Calculated properties

| formula | symmetry | case | functional | remark | log10 of the solubility in Cl atoms per host atom (100 °C) | log10 of the solubility in Cl atoms per host atom (400 °C) | log10 of the solubility in Cl atoms per host atom (800 °C) |
|---|---|---|---|---|---|---|---|
| tantalum diboride | P6/mmm, #191 | Cl interstitial (Clᵢ), in equilibrium with HCl and H₂ at 1 bar each, compound phases excluded | RPBE on rescaled r2SCAN geometries | not checked against measurements; the real crystal is probably full of vacancies, unlike this ideal one; the small cell strains the interstitial, raising its energy | -167.6 | -95.4 | -61.8 |
| pentatitanium trisilicide | P6₃/mcm, #193 | Cl interstitial (Clᵢ), in equilibrium with HCl and H₂ at 1 bar each, compound phases excluded | r2SCAN+rVV10 on rescaled r2SCAN geometries | not checked against measurements; beyond the dilute limit, so only a formal value | 7.3 | 1.3 | -1.3 |